First-principles data

| Crystal | Symmetry | Theory | Density [g/cm³] | Average nearest-neighbor distance ⟨d<sub>NN</sub>⟩ [angstrom] | Unit-cell edge length a [angstrom] | b lattice parameter [angstrom] | c lattice constant [angstrom] | Lattice angle β of the conventional cell [deg] |
|---|---|---|---|---|---|---|---|---|
| monoclinic Ti<sub>2</sub>PdNiSi<sub>4</sub> | Pm | r2SCAN meta-GGA | 5.434 | 2.440 | 5.862 | 2.919 | 6.666 | 90.25 |